DFT results

Within DFT (r2SCAN), the (11-20) face of rhombohedral NaGdSe2 (space group R-3m) (4.1 Å film) is found to have a surface formation energy of 0.63 J/m2.
The (10-10) surface of PdAu3 (space group P63/mmc) (9.8 Å film) was studied in MS0 (remark: doubtful: it includes the strain energy of another functional's geometry), where its surface formation energy equals 0.95 J/m2.
The (110) surface of TiNbMoZn (space group P4mm) (4.6 Å film) was studied in DFT (LDA) (remark: doubtful: it includes the strain energy of another functional's geometry), where its surface formation energy equals 2.52 J/m2.
The (110) face of orthorhombic GaVO4 (space group Cmcm) (4.6 Å film) was studied in DFT-PBEsol, where its surface formation energy equals 0.66 J/m2.
The (100) face of tetragonal NpNi2Ge2 (space group I4/mmm) (6.0 Å film) was studied in DFT-PBEsol (remark: not the ground state; doubtful), where its surface formation energy equals 1.77 J/m2.
Within r2SCAN+rVV10, the (100) face of tetragonal BeZn3S4 (space group I-42m) (5.2 Å film) is found to have a surface formation energy of 1.60 J/m2.
Within DFT (r2SCAN), the (100) face of tetragonal Sr2MgRhO6 (space group I4/m) (11.0 Å film) (remark: not the ground state) is found to have a surface formation energy of 1.26 J/m2.
The (001) face of monoclinic Pb2RuBiO6 (space group P21/c) (16.6 Å film) was studied in r2SCAN+rVV10 (remark: not the ground state; doubtful: it includes the strain energy of another functional's geometry), where its surface formation energy equals 0.71 J/m2.
The (110) face of monoclinic ScPd6Ga2 (space group C2/m) (7.7 Å film) was studied in r2SCAN+D3(BJ), where its surface formation energy equals 1.86 J/m2.
The (11-20) surface of Hf2ZrTiN4 (space group P3m1) (7.7 Å film) was studied in hybrid DFT (HSE06) (remark: doubtful: it includes the strain energy of another functional's geometry), where its surface formation energy equals 2.56 J/m2.
Within PET-OMat-S (machine-learned potential), the (10-10) face of hexagonal YRhIn (space group P-62m) (12.8 Å film) is found to have a surface formation energy of 1.08 J/m2.
Within DFT-PBEsol, the (100) face of orthorhombic Zr3N2 (space group Immm) (9.8 Å film) is found to have a surface formation energy of 2.78 J/m2.
The (110) face of orthorhombic Ti2RuNiGe2 (space group Pmn21) (9.7 Å film) was studied in DFT (r2SCAN), where its surface formation energy equals 1.96 J/m2.
Within DFT (r2SCAN), the (10-11) face of hexagonal TiCo6Si6 (space group P6/mmm) (10.9 Å film) (remark: doubtful) is found to have a surface formation energy of 2.21 J/m2.
The (100) face of orthorhombic MgPtPd4 (space group Cmmm) (5.9 Å film) was studied in PET-OMat-S (machine-learned potential), where its surface formation energy equals 1.50 J/m2.
Within HSEsol, the (110) face of monoclinic Pd8Si2P (space group C2/m) (7.7 Å film) (remark: doubtful: it includes the strain energy of another functional's geometry) is found to have a surface formation energy of 1.70 J/m2.
Within hybrid DFT (HSE06), the (110) face of tetragonal Fe2IrAl3 (space group P4/mmm) (4.1 Å film) (remark: doubtful: it includes the strain energy of another functional's geometry) is found to have a surface formation energy of 1.39 J/m2.
Within PET-OMat-S (machine-learned potential), the (10-10) face of hexagonal MgScCu2 (space group P63/mmc) (3.8 Å film) is found to have a surface formation energy of 1.52 J/m2.
The (110) face of tetragonal Fe5WSi4 (space group P4/mmm) (3.8 Å film) was studied in MACE-MPA-0 (machine-learned potential), where its surface formation energy equals 1.93 J/m2.
The (100) face of orthorhombic K3F2Br (space group Immm) (10.7 Å film) was studied in r2SCAN+SOC (remark: doubtful: it includes the strain energy of another functional's geometry), where its surface formation energy equals 0.32 J/m2.
Within PBEsol+U, the (100) face of monoclinic BaMnAs2O8 (space group C2/m) (8.1 Å film) (remark: not the ground state; doubtful: it includes the strain energy of another functional's geometry) is found to have a surface formation energy of 1.40 J/m2.
Within MACE-MPA-0 (machine-learned potential), the (001) surface of SrPd5Bi2 (space group Immm) (5.7 Å film) is found to have a surface formation energy of 0.80 J/m2.
Within DFT (LDA), the (010) surface of In2AlAs2Sb (space group Cm) (4.3 Å film) (remark: doubtful: it includes the strain energy of another functional's geometry) is found to have a surface formation energy of 0.55 J/m2.
The (100) face of orthorhombic BaRu2O6 (space group Pbam) (6.0 Å film) was studied in DFT-PBEsol, where its surface formation energy equals 0.83 J/m2.
Within DFT (r2SCAN), the (101) surface of TaNb4Mn5 (space group P4/mmm) (11.9 Å film) (remark: doubtful: a missing or small moment may come from starting with too little spin, or none) is found to have a surface formation energy of 3.47 J/m2.
Within DFT-PBEsol, the (110) face of cubic Ba2PoMnO6 (space group Fm-3m) (5.8 Å film) (remark: not the ground state) is found to have a surface formation energy of 0.89 J/m2.
The (11-20) face of trigonal Sr2Ag2PBi (space group P3m1) (4.6 Å film) was studied in DFT-PBEsol, where its surface formation energy equals 0.62 J/m2.
The (100) face of tetragonal LaScRhSi2 (space group I-4m2) (4.2 Å film) was studied in DFT (r2SCAN), where its surface formation energy equals 1.35 J/m2.
Within PET-OMat-S (machine-learned potential), the (001) face of rock salt SrS (space group Fm-3m) (12.0 Å film) is found to have a surface formation energy of 0.38 J/m2.
The (110) face of cubic ZrNiCuAl (space group F-43m) (8.6 Å film) was studied in vdW-DF-cx (remark: doubtful: it includes the strain energy of another functional's geometry), where its surface formation energy equals 2.10 J/m2.
The (10-10) surface of U2Ni3Al (space group P63/mmc) (4.5 Å film) was studied in DFT-PBEsol, where its surface formation energy equals 2.15 J/m2.
The (11-20) face of rhombohedral HfZrAsP (space group R3m) (7.3 Å film) was studied in N12, where its surface formation energy equals 1.92 J/m2.